Simulation summary

r2SCAN run on amorphous In-Ga-Zn oxide (In:Ga:Zn = 2:1:1), O atom (bonded to 2 In and 2 Zn; 3.98 Å from the defect) at interstitial H (charge -1; as a hydroxyl; nearest metals Ga at 2.4 Å, In at 2.5 Å, Ga at 2.7 Å, Zn at 2.7 Å and In at 2.7 Å) (remark: not checked against measurements; a learned potential made the glass; metals trap two of the electrons, and in HSE06 such forms are almost never as stable as charge +1; includes a lasting rearrangement of the glass; without the cell's charged background, about 0.2 eV higher per unit of positive charge; with the core hole its sign may differ) finished: O 1s XPS binding energy shift (initial-state approximation) referenced to the mean of all O sites in the defect-free film = 0.70 eV, initial-state O 1s core-level binding energy shift relative to the same atom in the defect-free structure = -0.04 eV
ωB97M-V/SMD//B3LYP-D4 run on Si–B scission in SiF3–BH3⁻ by OH⁻ in aqueous solution (cluster model for boron-doped Si), 3 extra explicit H2O, [etchant] = 1 M, associative pathway (remark: this method missed its lab check; continuum solvation is poor at so high a charge) finished: IM3 adduct electronic energy (vs. free reactants) = -62.0 kJ/mol, ΔE_elec of TS4 (Si–B cleavage) vs. separated reactants = -58.9 kJ/mol, electronic energy of the exit-channel complex relative to the separated-reactant asymptote = -179.8 kJ/mol
LAK on r2SCAN geometries run on a-In–Ga–Zn–O with cation ratio In:Ga:Zn = 2:3:1, O atom (bonded to 1 In, 1 Ga and 1 Zn; to 2 In, 1 Ga and 1 Zn without the defect; 3.75 Å from the defect) at an O vacancy holding one H (charge +1; as H on metal; the missing O was bonded to 2 Ga and 1 Zn; nearest metals Ga at 1.7 Å, Ga at 1.7 Å, Zn at 2.6 Å, Ga at 3.5 Å and Zn at 3.5 Å) (remark: such values missed their lab check; a learned potential made the glass; includes a lasting rearrangement of the glass) finished: nuclear quadrupole coupling constant C_Q of ¹⁷O = 4.12 MHz
HSE06 ΔSCF on r2SCAN geometries run on a-In–Ga–Zn–O with cation ratio In:Ga:Zn = 1:2:1, O atom (of those within 4 Å) whose 1s level changes most at interstitial H (charge -1) (remark: not checked against measurements; a learned potential made the glass; most sites include a lasting rearrangement of the glass; most sites probably have a lower form) finished: 1σ scatter in ΔEB(O 1s) over 31 sites = 0.46 eV
optB88-vdW//rev-vdW-DF2 run on CH3OH adsorbed on Ir(111) precovered with 3.1 acac per nm², 1.61 nm² cell, acac: acetylacetonate (remark: the same calculation in rev-vdW-DF2 missed its lab check on clean surfaces; the layer has a lower arrangement that the search missed; the search may have missed a lower arrangement of the layer) finished: adsorption energy E_ads (negative = bound) = -0.51 eV
HSE06 run on rutile SnO2 (space group P42/mnm, tetragonal), Tc dopant on a Sn site (TcSn), charge +1, spin 1, about C2h symmetry, nucleus: Sn with 6 O at 2.05 to 2.13 Å, 3.74 Å from the atom with the most spin, mean of 2 alike finished: Voronoi spin population of the atom = 0.003 electrons, atomic s spin population ρs (PAW sphere) = 0.002 electrons, p-orbital spin population in the atom's PAW sphere = 0.002 electrons, d-orbital spin population in the atom's PAW sphere = 0.001 electrons
r2SCAN run on a-In–Ga–Zn–O with cation ratio In:Ga:Zn = 1:3:6, Zn atom (bonded to 4 O; 2.62 Å from the defect) at interstitial H (charge -1; as a hydroxyl; nearest metals Zn at 2.6 Å, Zn at 2.6 Å, Zn at 2.6 Å, Ga at 2.7 Å and Zn at 2.7 Å) (remark: such values missed their lab check; a learned potential made the glass; metals trap two of the electrons, and in HSE06 such forms are almost never as stable as charge +1; includes a lasting rearrangement of the glass) finished: ⁶⁷Zn quadrupolar coupling constant C_Q = -23.7 MHz, EFG asymmetry parameter η = 0.15
ωB97M-V//ωB97X-D3(BJ) run on gas-phase dissociative electron attachment e⁻ + ZrCl4(NCMe) → ZrCl3(NCMe) + Cl⁻, NCMe: acetonitrile (remark: not checked against measurements) finished: 0 K thermochemical threshold energy = 0.93 eV